Crystal; Symmetry; Case; Functional; E_vac − E_F [eV]
orthorhombic PtNbSi; Pnma; (110) slab, 8.2-Å-thick slab; DFT-PBEsol; 4.4
orthorhombic V3B3C; Cmcm; (001) slab, 4.4-Å-thick slab; HSEsol; 4.6